DFT results

compound & case & functional & remark & nickel 2p3/2 core-electron binding energy shift (ΔCEBE) from the same level in the substrate [eV] \\
\hline
pristine (010) facet of Pnma NiSi (smallest lattice constant b) & surface Ni atom (bonded to 4 Si, and to Mo of the adsorbate; 0.1 Å above the adsorbate-free surface's top heavy atom) beside reacted Mo(CO)6 (split into C5MoO5 (on Ni and Si) and CO (on Ni)), coverage 0.89 per nm² & RPBE ΔSCF on r2SCAN+rVV10 geometries & its lab check passed, but had no case like this; the thin slab distorts; the surface is metastable, as it has a lower form; other products may be lower & -0.78 \\